{"formula": "AlFe6GaNi8", "sg": "Cmmm", "xc": "PBEsol", "energy of mixing from Fe3Ni4Ga and Fe3Ni4Al in the I4/mmm structure [meV/atom]": 0.658, "Poisson's ratio (Hill average)": 0.303, "longitudinal speed of sound in a polycrystal [km/s]": 6.140, "transverse speed of sound in a polycrystal [km/s]": 3.266, "elastic Debye temperature [K]": 488.9}